Br4 Cl4 Hf1 Zr1 (space group P2, #3)
functional: optB88-vdW
theoretical band gap: 2.81 eV

ordered Sc0.5Ga0.5N (space group R-3m, #166), Ge-for-Ga substitution (Ge_Ga), 1 in 7
functional: LAK
remark: doubtful
net spin moment of the cell: 0.340 μB
largest spin moment on one atom: 0.037 μB

alumina (Al2O3) (space group R-3, #148)
functional: BLYP+D3(BJ)
remark: doubtful: it includes the strain energy of another functional's geometry
formation energy: -3.28 eV per atom
expt.: Al2O3 (phase not stated): formation enthalpy -1676 kJ/mol (298.15 K)

ordered Al0.4Ga0.6As (space group Cm, #8), Ti-for-Al substitution (Ti_Al) (site 2 of 2), 1 in 6
functional: DFT-PBE
remark: doubtful: the moment doesn't fit the electron count, so bands are partly filled on this k-mesh
net spin moment of the cell: 0.892 μB
largest spin moment on one atom: 0.607 μB

GST124 (GeSb2Te4), neutral missing Sb atom (V_Sb) (site 2 of 2) in a sheet, 28-atom cell, from the pure elements
functional: DFT-PBEsol
remark: doubtful: it includes the strain energy of another functional's geometry
formation energy: 1.68 eV

ordered GaTe0.5Se0.5 (space group R3m, #160), nanosheet, 3 layers
functional: PBE+D3(BJ)
remark: doubtful
electron affinity: 3.86 eV

TiNiSi2, (100) film, about 8 Å thick (on the ordered crystal's own axes), with Ta for the outermost Ti
functional: DFT-r2SCAN
density of states within about 0.2 eV of the Fermi level: 0.461 states/eV per atom

MoAl12 (space group Im-3), (001) surface, 3.8 Å film
functional: DFT (LDA)
work function: 4.11 eV